Calculated properties

amorphous SiO2 with 4.1 OH per nm², band of the rock of CH3 bonded to C (mixed with the C-C stretch of CH2 bonded to C and Si; wag of CH2 bonded to C and Si; one mode per cell) at the reacting site after the step O-H* + Si(nPr)Cl3 → O-Si(nPr)Cl2* + HCl, 1.5 nm² cell | r²SCAN+rVV10 (remark: such values missed their lab check in r2SCAN+rVV10; one small patch, and a learned potential made the glass; the product may have lower forms) | harmonic vibrational wavenumber ν̃ 1077 cm⁻¹